Calculated properties

PdAg2, (001) film, about 9 Å thick ({110} on the underlying cubic axes), with Li for the outermost Ag by LDA => electronic DOS g(EF) 0.255 states/eV per atom
rock salt HfC (110) surface, film 8.1 angstroms in thickness by PBE (remark: doubtful) => electronic DOS g(EF) 0.406 states/eV per atom
TaNbN2 (11-20) surface (No. 187), film 10.3 angstroms in thickness by PBEsol => electronic DOS g(EF) 0.259 states/eV per atom
W2Re (Fmmm) by LDA => electronic DOS g(EF) 0.768 states/eV per atom, mean carrier speed at the Fermi energy 7.059 10⁵ m/s
InP (No. 129), 2D sheet, 2-layer slab by LDA (remark: doubtful) => electronic DOS g(EF) 0.180 states/eV per atom
CoSi, (001)-oriented slab, thickness ≈ 9 Å, Pd substituted for the outermost Co by r2SCAN => electronic DOS g(EF) 0.324 states/eV per atom
TiSnSe4 (No. 10), 2D sheet, 2-layer slab by LDA (remark: doubtful) => electronic DOS g(EF) 0.219 states/eV per atom
1T-PtSe2 (P-3m1), sheet, 4 layers by PBE => electronic DOS g(EF) 0.178 states/eV per atom
Ni2GeSi (Pmc21) by LDA => electronic DOS g(EF) 0.281 states/eV per atom
TaS2 (No. 166), 2D sheet, layer count 1 by PBE+D3(BJ) => electronic DOS g(EF) 0.478 states/eV per atom
SnCuO2 (No. 99) by PBE+D3(BJ) => electronic DOS g(EF) 0.410 states/eV per atom, mean carrier speed at the Fermi energy 3.383 10⁵ m/s
tetragonal MoSi2 (110) surface, film 13.5 angstroms in thickness by LDA => electronic DOS g(EF) 0.324 states/eV per atom
WC-type MoN (11-20) surface (No. 187), film 10.0 angstroms in thickness by PBEsol => electronic DOS g(EF) 0.495 states/eV per atom
CoB (001) surface (No. 62), film 3.9 angstroms in thickness by PBE (remark: doubtful) => electronic DOS g(EF) 0.911 states/eV per atom
RhCo (Amm2), (010) surface, 7.4 Å film by PBEsol => electronic DOS g(EF) 1.547 states/eV per atom, spin polarization P close to the Fermi level -31.73 %, largest on-site spin moment 1.922 Bohr magnetons
WCu (001) surface (No. 67), film 8.0 angstroms in thickness by LDA (remark: doubtful) => electronic DOS g(EF) 0.755 states/eV per atom
BaSi (001) surface (No. 63), film 16.4 angstroms in thickness by PBE => electronic DOS g(EF) 0.385 states/eV per atom
rock-salt AlAs (Fm-3m), (110) surface, 13.0 Å film by rVV10 => electronic DOS g(EF) 0.294 states/eV per atom
WMoTe4 (No. 31), 2D sheet, 4-layer slab by r2SCAN => electronic DOS g(EF) 0.189 states/eV per atom
orthorhombic PtSi (Pnma), (010) surface, 5.4 Å film by optB88-vdW (remark: doubtful) => electronic DOS g(EF) 0.368 states/eV per atom
WGeSi, (110) film, about 14 Å thick by PBEsol => electronic DOS g(EF) 0.613 states/eV per atom
TaSe2 (P63/mmc), sheet, 3 layers by PBE => electronic DOS g(EF) 0.904 states/eV per atom
In, (111)-oriented slab, thickness ≈ 9 Å, Sn substituted for the outermost In by r2SCAN (remark: doubtful) => electronic DOS g(EF) 0.569 states/eV per atom
TiCrSe2 (11-20) surface (No. 164), film 3.6 angstroms in thickness by PBE => electronic DOS g(EF) 0.599 states/eV per atom, spin polarization P close to the Fermi level -40.75 %, largest on-site spin moment 3.602 Bohr magnetons